Calculated properties

According to DFT-r2SCAN, a W_Ba center in rhombohedral barium titanate (R3m, No. 160) has a shortest W–O bond length, q = +4 of 1.71 Å, an off-center displacement of W (charge state +4) of 1.09 Å, a shortest W–O bond length, q = +3 of 1.72 Å, an off-center displacement of W (charge state +3) of 1.01 Å, a shortest W–O bond length, q = +2 of 1.90 Å and an off-center displacement of W (charge state +2) of 1.31 Å.
According to DFT-HSE06, interstitial W in α-NbO2 (I41/a) (remark: this charge state isn't settled) has a shortest W–O bond length, q = +4 of 2.09 Å, a shortest W–O bond length, q = +2 of 2.09 Å and a shortest W–O bond length, q = 0 of 2.09 Å.